Simulation summary

Within rev-vdW-DF2, WSe3 (Pm-3m) is found to have a ΔE_f of 0.29 eV/atom.

Within r2SCAN+rVV10, CuPbOS (P4/nmm) is found to have a ΔE_f of -0.52 eV/atom.